When the O site occupied by N in a stack of amorphous Al2O3 between two TaN(001) contacts with an extra 4.8 O per nm² (in a-Al2O3, 8.8 Å from the outermost atomic plane of the electrode at interface 1, coordinated by 3 Al, 8.0×10¹³ cm⁻²) is calculated with DFT (r2SCAN) (remark: one site in one model; a lone defect's would differ; not checked against measurements), the formation energy at the electrode's Fermi level (against N2 molecules and O2 molecules) is 4.29 eV.
We ran harmonic transition-state theory on RPBE//rev-vdW-DF2 on the dissociation of adsorbed SiI2CH2CHCH2 into adsorbed SiICH2CHCH2 and I on the Ni/Si-terminated NiSi(111) surface (remark: the surface itself rearranges) and found that its log10 of the backward rate constant in s⁻¹ (300 °C, per site at unit coverages) is 6.4.
We ran LAK on r2SCAN geometries on an O atom (bonded to 3 In and 1 Ga; 2.95 Å from the defect) at an O vacancy holding one H (charge +1; as H on metal; the missing O was bonded to 3 In; nearest metals In at 2.0 Å, In at 2.0 Å, In at 2.2 Å, Ga at 3.5 Å and Zn at 3.7 Å) in amorphous mixed oxide of indium, gallium and zinc in the atomic proportions 3:1:2 (remark: such values missed their lab check; a learned potential made the glass; the sign means little, as η is near 1) and found that its quadrupole coupling C_Q of ¹⁷O is -1.59 MHz.
We ran PBE0-D3(BJ)//ωB97X-D3(BJ) on the gas-phase dissociative ionization e⁻ + GeMe3(iPr) → GeMe3 + iPr⁺ + 2 e⁻ (remark: not checked against measurements) and found that its thermochemical threshold energy at 0 K is 10.37 eV.
We ran HSE06 (partly with r2SCAN force constants) + T-matrix and Boltzmann transport on B incorporated on the Ga sublattice in ZnInGaO4 in R3m, rhombohedral (ordered supercell, charge state 0, isotropic average) (remark: the same calculation in r2SCAN missed its lab check; the real, disordered material conducts heat much less well) and found that its threshold defect concentration (lowering the lattice thermal conductivity at 300 K by 10%) is 4.9e+19 cm⁻³ and its threshold defect concentration (lowering the lattice thermal conductivity at 300 K by 50%) is 9.4e+20 cm⁻³.
When the gas-phase dissociative electron attachment e⁻ + Rh(CNMe) → Rh + CNMe⁻ (as loosely held pieces) (CNMe: methyl isocyanide) is calculated with CCSD(T)//ωB97X-D3(BJ) (remark: not checked against measurements; some of this molecule's thresholds have a large triples correction; a ground state's spin is unsure; an atom's spin-orbit lowering may be too small), the thermochemical threshold energy at 0 K is 2.31 eV.
When the reaction Al-N + H2 → Al-H + H-N of one molecule with one Al-N bond in vitreous AlN (at one 2.06 Å bond picked as typical, with the attacked Al bonded to 4 N, and the leaving N to 5 Al at angles of 90°, 96°, 110° and 154° to the bond) is calculated with r2SCAN+rVV10 (remark: a learned potential made the glass; other bonds change too; the molecule falls apart with no barrier; includes a lasting rearrangement of the glass), the zero-point correction to the reaction energy (from the free gas and the empty glass) is 0.30 eV.
We ran rev-vdW-DF2 on Si(CH3)3(OC(CF3)(CHC(CF3)(O)))* on Cu(111) and found that its longest C-F bond length within the adsorbate is 1.37 Å.